Q: What does GGA-PBEsol give for Mg substituting for In in ZrZnInAl (space group Pmmm) (1 in 8) (remark: doubtful)?
A: The energy of substitution is 0.07 eV.